r²SCAN+rVV10 run on MoSi₂N₄ monolayer supported on Ti(0001) finished: work of adhesion W_adh for rigid separation = 1.317 J m-2, vertical separation dz at the interface = 2.24 angstrom, contact work function = 4.680 eV, shift of the vacuum level caused by the 2D overlayer = -0.990 eV